Calculated properties

Formula	Space group	Case	Method	Energy gap Eg of the band structure used, at the HSE06+SOC level [eV]
tetragonal ZnAl2GeN4	I-42m	-	r²SCAN's bands fitted to HSE06's (with spin-orbit coupling)	4.22
monoclinic Ga2Te2S	Cc	-	r²SCAN's bands fitted to HSE06's (with spin-orbit coupling)	2.15
orthorhombic Ca3HgO4	Pmmn	-	r²SCAN's bands fitted to HSE06's (with spin-orbit coupling)	1.75
monoclinic ordered AgGaSe0.5S1.5	C2	-	r²SCAN's bands fitted to HSE06's (with spin-orbit coupling)	2.06
tetragonal Cu2MgSnTe4	I-42m	-	r²SCAN's bands fitted to HSE06's (with spin-orbit coupling)	0.71
tetragonal ordered ZnTe0.5S0.5	I-42d	temperature: 300, bands: hse06, carriers: electrons, doping: 19	r²SCAN's bands fitted to HSE06's (with spin-orbit coupling)	2.30
triclinic Cu2Cd3(AsO4)4	P1	-	r²SCAN's bands fitted to HSE06's (with spin-orbit coupling)	2.09
monoclinic arsenic tritelluride	-	-	r²SCAN's bands fitted to HSE06's (with spin-orbit coupling)	0.58
columbite-type zinc metavanadate	-	-	r²SCAN's bands fitted to HSE06's (with spin-orbit coupling)	3.51
cubic ordered ZnTe0.125Se0.875	F-43m	-	r²SCAN's bands fitted to HSE06's (with spin-orbit coupling)	1.89
rhombohedral RhTe6Br3	R-3c	-	r²SCAN's bands fitted to HSE06's (with spin-orbit coupling)	1.38
triclinic BaGa2SiSe6	P1	-	r²SCAN's bands fitted to HSE06's (with spin-orbit coupling)	3.07